At the HSE06 level, a Tc substitutional on Ga in wurtzite gallium mononitride (charge +2, spin 1, about C3v symmetry, nucleus: Tc with 4 N at 1.90 to 1.92 Å, part of the defect and with the most spin) shows an atomic spin population (Voronoi partitioning) of 1.448 electrons, a s-orbital spin population in the atom's PAW sphere of 0.008 electrons, a p contribution to the site's PAW-sphere spin magnetisation of -0.005 electrons, a d-orbital spin population in the atom's PAW sphere of 1.386 electrons and a f-orbital spin population in the atom's PAW sphere of -0.001 electrons.

At the r²SCAN on HSE06 geometries level, a N–Ba defect pair (N_O–Ba_Hf) in monoclinic hafnium(IV) oxide (P21/c) (charge +2, spin 1/2, on the O site with 3 Hf at a mean 2.08 Å, about C1 symmetry, nucleus: Hf with 7 O at 2.06 to 2.23 Å and 1 N at 2.67 Å, 2.67 Å from the atom with the most spin) shows an atomic spin population (Voronoi partitioning) of 0.015 electrons.

According to HSE06, Al on Hf's site next to F on O's site in HfZrO4 (Pc) (polar orthorhombic phase, Hf and Zr in alternate (001) planes, charge +1, spin 1/2, on the O site with 2 Hf and 1 Zr at a mean 2.11 Å, about C1 symmetry, nucleus: F with 1 Hf at 2.08 Å and 1 Zr at 2.21 Å, part of the defect, 2.61 Å from the atom with the most spin) (remark: a lower, rearranged state exists) has an atomic spin population (Voronoi partitioning) of 0.004 electrons and a p contribution to the site's PAW-sphere spin magnetisation of 0.004 electrons.

At the DD-PBE0 on HSE06 geometries level, a S substitutional on C in 4H-carborundum (4H polytype, charge +1, spin 1/2, on the hexagonal site of C, about Cs symmetry, nucleus: Si with 3 C at 1.84 Å and 1 S at 2.31 Å, with the most spin) shows an atomic spin population (Voronoi partitioning) of 0.221 electrons.

At the r²SCAN on HSE06 geometries level, In on P's site in zinc-blende InP (F-43m) (charge +2, spin 1, about C3v symmetry, nucleus: P with 4 In at 2.52 to 2.57 Å, 4.3 Å from the atom with the most spin, mean of 6 alike) (remark: the ground state is unsure) shows an atomic spin population (Voronoi partitioning) of 0.064 electrons.

According to r²SCAN on HSE06 geometries, a F–F defect pair (F_i–F_O) in baddeleyite (zirconium(IV) oxide) (charge -1, spin 1/2, on the O site with 3 Zr at a mean 2.09 Å, about C1 symmetry, nucleus: Zr with 6 O at 2.03 to 2.30 Å and 1 F at 2.34 Å, 3.42 Å from the atom with the most spin) has an atomic spin population (Voronoi partitioning) of 0.040 electrons.

At the PBEsol on HSE06 geometries level, a Hf–F defect pair (Hf_Si–F_O) in α-quartz silicon(IV) oxide (P3221) (charge 0, spin 1/2, about C1 symmetry, nucleus: Si with 3 O at 1.61 to 1.62 Å, with the most spin) (remark: this charge is never the stable one) shows an atomic spin population (Voronoi partitioning) of 0.444 electrons.

At the PBEsol on HSE06 geometries level, interstitial Ta in α-Al2O3 (R-3c) (charge +1, spin 1, about S6 symmetry, nucleus: Al with 6 O at 1.83 to 1.98 Å, 3.69 Å from the atom with the most spin, mean of 6 alike) shows an atomic spin population (Voronoi partitioning) of 0.004 electrons.

At the HSE06 level, a Te–Au defect pair (Te_Si–Au_Si) in diamond cubic elemental silicon (Fd-3m) (charge 0, spin 1/2, about Cs symmetry, nucleus: Te with 3 Si at 2.56 to 2.57 Å and 1 Au at 2.75 Å, part of the defect, 2.75 Å from the atom with the most spin) shows an atomic spin population (Voronoi partitioning) of 0.008 electrons, a s-orbital spin population in the atom's PAW sphere of -0.001 electrons, a p contribution to the site's PAW-sphere spin magnetisation of -0.004 electrons and a d-orbital spin population in the atom's PAW sphere of 0.004 electrons.

According to PBEsol on HSE06 geometries, a Cd substitutional on Sn in cassiterite (tin(IV) oxide) (charge -1, spin 1/2, about C2h symmetry, nucleus: Cd with 6 O at 2.15 to 2.23 Å, part of the defect, 2.15 Å from the atom with the most spin) has an atomic spin population (Voronoi partitioning) of 0.141 electrons.

At the HSE06 level, F on O's site next to P on Si's site in Si2N2O (Cmc21) (charge -1, spin 1/2, about C1 symmetry, nucleus: Si with 1 O at 1.62 Å, 3 N at 1.71 to 1.74 Å and 1 P at 2.49 Å, 2.49 Å from the atom with the most spin) (remark: this charge is never the stable one) shows an atomic spin population (Voronoi partitioning) of 0.088 electrons, a p contribution to the site's PAW-sphere spin magnetisation of 0.015 electrons and a d-orbital spin population in the atom's PAW sphere of 0.020 electrons.

At the PBEsol on HSE06 geometries level, N on O's site next to a vacancy of O in hexagonal La2O3 (P-3m1) (charge 0, spin 1/2, on the O site with 6 La at a mean 2.73 Å and the O site with 4 La at a mean 2.39 Å, about Cs symmetry, nucleus: La with 1 N at 2.33 Å and 5 O at 2.33 to 2.84 Å, 4.09 Å from the atom with the most spin, mean of 2 alike) shows an atomic spin population (Voronoi partitioning) of 0.116 electrons.

According to DD-PBE0 on HSE06 geometries, Ca on Ga's site next to Fe on Ga's site in beta-Ga2O3 (C2/m) (charge +1, spin 3/2, on the Ga site with 6 O at a mean 2.00 Å and the Ga site with 6 O at a mean 2.00 Å, about C1 symmetry, nucleus: Fe with 6 O at 1.74 to 1.96 Å, part of the defect and with the most spin) (remark: the ground state is unsure) has an atomic spin population (Voronoi partitioning) of 2.838 electrons.

According to r²SCAN on HSE06 geometries, interstitial Cr in zinc-blende Si0.5Ge0.5 (an ordered alloy, charge +1, spin 5/2, about Td symmetry, nucleus: Si with 4 Ge at 2.40 Å, 4.62 Å from the atom with the most spin, mean of 12 alike) has an atomic spin population (Voronoi partitioning) of 0.008 electrons.

According to DD-PBE0 on HSE06 geometries, a N–Ga defect pair (N_Ge–Ga_Ge) in diamond-cubic germanium (at the measured lattice, charge -1, spin 1/2, about C3v symmetry, nucleus: Ge with 1 N at 2.08 Å and 3 Ge at 2.50 Å, with the most spin, mean of 3 alike) (remark: the cell is far too small for this state; sensitive to the k-mesh) has an atomic spin population (Voronoi partitioning) of 0.062 electrons.

According to HSE06, an Au substitutional on Ga in cubic gallium monoarsenide (charge 0, spin 1, about C3v symmetry, nucleus: Ga with 4 As at 2.43 to 2.45 Å, 4.12 Å from the atom with the most spin, mean of 3 alike) (remark: the ground state is unsure; sensitive to the k-mesh) has an atomic spin population (Voronoi partitioning) of 0.001 electrons, a s-orbital spin population in the atom's PAW sphere of -0.003 electrons, a p contribution to the site's PAW-sphere spin magnetisation of -0.004 electrons and a d-orbital spin population in the atom's PAW sphere of 0.005 electrons.